Computed values

Q: What does GW (G₀W₀@HSE06) give for Cu2In2Te3S [C2] (+1.6% uniaxial strain along [001])?
A: The calculated electronic band gap is 0.96 eV.

Task: estimate the SOGGA result for Mo$_{2}$Zr$_{2}$CN$_{3}$ [Imm2, No. 44].
Answer: calculated electronic band gap 0.00 eV